Within PBEsol, Ta4MoIr3 (I4/mmm) (on the lattice of Zr4MoIr3) is found to have a theoretical band gap of 0.00 eV.
Ta3N5 (Cmcm) (+6.75% shear strain between [001] and [010]) was studied in HSE06, where its theoretical band gap equals 2.20 eV.
LiZrCoSi (P4/nmm) was studied in MACE-MPA-0 (machine-learned potential), where its volume equals 13.9 Å³ per atom.
Within HSE06+D3(BJ), C4H12P10S8 (P-1) (at 2 GPa) is found to have a theoretical band gap of 0.81 eV.
Within r2SCAN, yttria (Ia-3) (on the lattice of La2O3) is found to have a mean distance to the nearest neighbour of 2.336 Å and a mean distance from the Y site to its 6 nearest neighbours of 2.429 Å.
hafnium titanate (Pmmn) was studied in r2SCAN, where its lattice constant a equals 3.456 Å, its lattice constant b equals 3.496 Å, its lattice constant c equals 10.32 Å, its density equals 7.732 g/cm³ and its mean distance to the nearest neighbour equals 1.974 Å. Experiment gives HfTiO4 (Pbcn) a density of 7.21 g/cm³.
Within WC, CaLaLiSSe2 (Cmcm) is found to have a formation energy of -1.91 eV per atom.
Within rVV10, C5H13Cl3N2Cd (P21) (on the lattice of C5H13Cl3N2Zn) is found to have a mean electron effective mass of 1.35 electron masses.